Simulation summary

cubic ordered Sn0.5Ge2.5N4 (#216), -1.6% biaxial strain in the (001) plane by BEEF-vdW -> V/N 11 A^3/atom
tetragonal W2Ca3N6 (#139), -2.4% biaxial strain in the (001) plane by r²SCAN -> V/N 13 A^3/atom
monoclinic Y2O2S (diyttrium dioxide sulfide) (#15) by SevenNet-l3i5 (machine-learned potential) -> V/N 17 A^3/atom
Pb2SeTe (P3m1), at 0.5 GPa by r²SCAN -> V/N 39 A^3/atom